Simulation summary

compound & symmetry & system & functional & remark & result \\
\hline
hexagonal La$_{2}$O$_{3}$ & - & Si$_{\mathrm{La}}$-F$_{\mathrm{O}}$ pair, charge +1, spin 1/2, on the O site with 6 La at a mean 2.73 Å, about C1 symmetry, nucleus: La with 6 O at 2.33 to 2.83 Å and 1 F at 2.73 Å, with the most spin & PBEsol on HSE06 geometries & hardly checked against measurements for such a metal; this charge is never the stable one; the cell is far too small for this state; the orbital term is left out, and may be large; the isotropic part lacks core polarization & A$_{iso}$(¹³⁹La) 66.6 MHz; ¹³⁹La dipolar hyperfine term A$_{dip}$ (A∥ = A$_{iso}$ + 2A_dip) 11.5 MHz \\
the aqueous cleavage of the Sn-N bond of SnF3-NHSn(OH)3 (a cluster model of the oxidised surface of a nitride of Sn) by HF with H3O⁺ & - & 3 further explicit waters, etchant at 1 mol/L, its parts already together, a path on which the metal first binds the new group & r²SCAN-D4/SMD//B3LYP-D4 & this method missed its lab check; the metal has fewer neighbors than in many solids, so may react far more easily than its film; the metal may hold too few waters; ωB97M-V's barriers on metals are below measured ones; forms with a further bridge, which can be much lower, were left out & Gibbs energy of activation at 25 °C taken as the largest increase from the reactants or any preceding minimum 90.3 kJ mol⁻¹; log10 of the Eyring rate constant per bond (s⁻¹) at 25 °C and 1 M preassociated etchant -3.0 \\
amorphous Ga-Zn-O with Ga:Zn = 5:1 & - & O atom (bonded to 1 Ga and 2 Zn; 3.30 Å from the defect) at an O vacancy holding two H (charge +2; as one H on metal and a hydroxyl; the missing O was bonded to 2 Ga and 1 Zn; nearest metals Ga at 1.8 Å, Ga at 2.1 Å, Zn at 2.5 Å, Ga at 2.9 Å and Ga at 3.1 Å) & HSE06 on r²SCAN geometries & such values missed their lab check; a learned potential made the glass & ¹⁷O quadrupole coupling C_Q (eQV_zz/h) 5.05 MHz \\
MoP & P$\bar{6}$m2 & Sn$_{\mathrm{i}}$ defect & PBEsol on r²SCAN geometries & not checked against measurements; it pushes an atom of P off its site & solution energy of Sn relative to bulk Sn 7.49 eV \\
near-interface Zn_Hf in an a-HfO$_{2}$/a-InGaZn$_{4}$O$_{7}$ stack & - & 1.9 Å into the amorphous HfO2 from interface 2, at a site bonded to 8 O & DFT (r2SCAN) & one site in one model; a metastable level in HSE06; includes a wider rearrangement of the stack; a charge may be bound only by the small cell; the same calculation in HSE06 missed its lab check & (-1/-2) charge transition level above the a-InGaZn$_{4}$O$_{7}$ VBM 0.44 eV \\
amorphous In-Ga-Zn oxide (In:Ga:Zn = 3:1:1) & - & O atom (neighbours In at 2.20 Å (which has 6 O), In at 2.25 Å (6 O), In at 2.34 Å (6 O), In at 2.44 Å (4 O); 3.35 Å from the defect) at an O vacancy holding one H (charge -1; as H on metal; the missing O was bonded to 4 In; nearest metals In at 2.2 Å, In at 2.3 Å, In at 2.5 Å, In at 2.6 Å and Ga at 3.5 Å) & LAK on r²SCAN geometries & such values missed their lab check; a learned potential made the glass; it may ionize in a larger cell; metals trap two of the electrons, and in HSE06 such forms are almost never as stable as charge +1; the sign means little, as η is near 1 & ¹⁷O quadrupole coupling C_Q (eQV_zz/h) 2.30 MHz; electric-field-gradient (EFG) asymmetry η 0.92 \\
bare anatase TiO2(101) & - & recoil ejection of O from the surface, kick 25° from the outward normal at a random open azimuth to the O atom, which has 2 O-Ti bonds to the surface and is outermost, 1.16 nm² cell at 0 K, one trajectory after a recoil of 9.531 eV & r²SCAN molecular dynamics & - & surface-normal KE of O (t = 6.16 fs) 5.55 eV; surface-normal KE of O (t = 12.83 fs) 2.96 eV; surface-normal KE of O (t = 23.12 fs) 1.69 eV; surface-normal KE of O (t = 34.39 fs) 0.99 eV; surface-normal KE of O (t = 51.13 fs) 0.58 eV \\
free-standing ($\bar{2}$01) nanosheet of β-Ga$_{2}$O$_{3}$ (C2/m) containing 6 layers of cations & - & indexed on a 12.2 × 3.0 × 5.8 Å cell, 2×1 cell, with 2 × (O added as a peroxide) on each face per 45 Å² cell & one-shot HSE06 on r²SCAN+rVV10 orbitals and geometries & this method missed its lab check; the k-mesh can miss a band edge & ionization energy from the bulk VBM averaged over both surfaces 10.61 eV \\
Si & - & In$_{\mathrm{Si}}$-Al$_{\mathrm{Si}}$ pair, net spin 0 μB at charge 0 and 1 μB at charge -1 & DFT (r2SCAN) & such barriers missed their lab check, and real ones can be far lower & classical activation energy for electron capture at charge 0, from the CC diagram 0.05 eV; Marcus-theory energy barrier to electron capture, initial charge 0 0.09 eV; hole capture barrier from Marcus theory (initial charge state -1) 0.10 eV \\
amorphous In-Zn-O with In:Zn = 1:3 & - & Zn atom (bonded to 4 O; 3.73 Å from the defect) at interstitial H (charge -1; as H on metal; nearest metals Zn at 1.6 Å, Zn at 1.7 Å, In at 3.0 Å, Zn at 3.0 Å and In at 3.1 Å) & DFT (r2SCAN) & such values missed their lab check; a learned potential made the glass; the structure isn't a minimum in HSE06; usually not the lowest form at this charge & C_Q(⁶⁷Zn) 22.7 MHz; electric-field-gradient (EFG) asymmetry η 0.67 \\
zinc-blende CdS & - & Mn$_{\mathrm{Cd}}$ defect, in the growth that favours it most, with chemical potentials relative to the elements of -0.77 eV for Mn and 0 eV for Cd & r²SCAN with HSE06 band edges & not checked against measurements & E$_{f}$(q = 0, E$_{F}$ = E$_{VBM}$) 0.10 eV; energy of defect formation with the Fermi level at the gap centre 0.10 eV \\
diamond(111), with one H on each top C atom, after replacing 18.3 H per nm² by Cl & - & removal of one surface atom as CCl(g), 0.88 nm² cell & RPBE//r²SCAN+rVV10 & not checked against measurements; a rebuilt layer, which a real surface needn't reach; an upper bound & E$_{removal}$ (easiest site found, any ligands from the surface) 9.69 eV \\
reaction HCOOH* → HCO* + OH* on Ru(0001) precovered with 1.3 dmpd per nm² & - & 1.59 nm² cell, dmpd: 2,4-dimethylpentadienyl & optB88-vdW//rev-vdW-DF2 & the same calculation in rev-vdW-DF2 missed its lab check on clean surfaces' barriers; an adsorbed state may be short-lived & activation barrier for the back reaction starting from separately adsorbed products 0.71 eV \\
Pt substituting for W in amorphous WN & - & mean over sites & RPBE on r²SCAN geometries & not checked against measurements; a learned potential made the glass; some hops differ from the host atom's; some hops don't start from their lowest state; only 2 sites gave a value; sites were chosen for an easy hop of the host's atom & dopant–vacancy pair binding energy, adjacent W vacancy, positive if attractive -0.76 eV \\
amorphous Ga-Zn-O with Ga:Zn = 2:1 & - & Ga atom (neighbours O at 1.86, 1.87 and 1.98 Å; H at 1.54 Å; nearest metal Ga at 2.83 Å; 1.54 Å from the defect) at interstitial H (charge -1; as H on metal; nearest metals Ga at 1.5 Å, Ga at 3.3 Å, Zn at 3.3 Å, Ga at 3.3 Å and Ga at 3.4 Å) & r²SCAN ΔSCF & not checked against measurements; a learned potential made the glass; usually not the lowest form at this charge; includes a lasting rearrangement of the glass; without the cell's charged background, about 0.2 eV higher per unit of positive charge & E$_{B}$(Ga 2p) − ⟨E$_{B}$(Ga 2p, defect-free film)⟩ -0.01 eV \\
AlNi & Pm$\bar{3}$m & randomly placed Zn atoms on Al sites, 25.0 per 100 lattice sites, or 50% of the Al sites & r²SCAN on PBEsol geometries & - & density of states at the Fermi level 0.48 states/(eV atom) \\